First-principles data

1. α-cristobalite SiO2(101) slab with single (Q3) silanols at a coverage of 4.9 nm⁻², Ge atom (in C6H18Cl2GeSbSi2; bonded to 2 Cl and Sb, and to O of the surface) of the adsorbed product of the step O-GeCl3* + Sb(SiMe3)3 → O-GeCl2(Sb(SiMe3)2)* + SiMe3Cl (earlier: GeCl4 binds at O-H and loses Cl as HCl), adsorbed at an areal density of 0.61/nm²: r2SCAN ΔSCF on r2SCAN+rVV10 geometries (remark: not checked against measurements; a 3p hole stands in for the 3d one; the product may have lower forms) Ge 3d5/2 XPS shift due to initial-state effects, relative to Ge with 4 bonded Cl neighbors in GeCl4 vapor -0.90 eV